AM05 run on AuAg [Pmma, no. 51], (100)-oriented surface, 11.9 Å film finished: WF = 4.89 eV
LDA run on Fe₂Al [P3̄m1, no. 164], (0001)-oriented surface, 10.2 Å film finished: WF = 4.18 eV
r²SCAN run on Hf₂CoNi₆ [C2/m, no. 12], (001)-oriented surface, 17.8 Å film finished: WF = 4.88 eV
LDA run on WMo, thin film exposing the (100) face, about 8 Å thick, with Ta for the outermost Mo finished: WF = 4.37 eV
r²SCAN run on Sn₂S₃Te, point defect P_S (site 2 of 3) in a sheet, 1 in 18 (remark: doubtful) finished: WF = 5.35 eV
r²SCAN run on VMo, thin film exposing the (001) face, about 12 Å thick ({100} on the underlying cubic axes), with Cr for the outermost Mo (remark: doubtful) finished: WF = 3.66 eV
HSE06 run on Hf₂AgCu [P4mm, no. 99], (110)-oriented surface, 7.0 Å film finished: WF = 4.21 eV
HLE17 run on MoVC2 [P-3m1], (10-10) surface, 9.9 Å film finished: WF = 5.31 eV